formula; space group; functional; remark; enthalpy of mixing ΔH_mix from the Cmc21 end members AlTaO₄ and AlNbO₄ [meV per atom]
Al₂NbO₈Ta; Cm, No. 8; LDA; doubtful: it includes the strain energy of another functional's geometry; 0.600